Calculated properties

At the r2SCAN on HSE06 geometries level, a V_N-V_B pair in c-BN (charge +2, spin 1, about C3v symmetry, nucleus: B with 4 N at 1.56 to 1.57 Å, 2.9 Å from the atom with the most spin, mean of 3 alike) shows a ¹¹B nuclear quadrupole coupling eQV_zz/h of 0.08 MHz and a Voronoi atomic spin population ρ of -0.002 electrons.